vanadyl trifluoride (#36) / r2SCAN + spin-orbit coupling / spin-orbit-induced spin splitting in the valence band: 2 meV / conduction-electron spin splitting: 27 meV